Simulation summary

CaLi (Pm-3m, #221) | SevenNet-0 (machine-learned potential) | volume: 31.3 Å³ per atom